Task: estimate the GGA-PBE result for RhTa3 [Pm-3m].
Answer: DOS within ~0.2 eV of EF 1.154 states/eV per atom and average electron speed at the Fermi level 3.679 10⁵ m/s

Q: What does GGA-PBEsol give for CaCd2 [P6/mmm, hexagonal]?
A: The mean atomic volume is 25 Å^3/atom.